Q: What does DFT-PBEsol give for a neutral V_Al center (next to 4 P) in AlGaIn₂As₂P₂ (P1) (32-atom supercell)?
A: The mean outward NN displacement Δr around the defect is -0.112 Å and the max. displacement of host atoms is 0.338 Å.